Crystal & System & Theory & Remark & Magnitude of the difference between its faces' vacuum levels [eV] \\
\hline
a free-standing (100) film of 6 cation layers cut from monoclinic (P21/c) HfO2 & with 1 H2O taken up on each face per 27 Å² cell & PBEsol on r2SCAN+rVV10 geometries & not checked against measurements; sensitive to the arrangement of H & 0.00 \\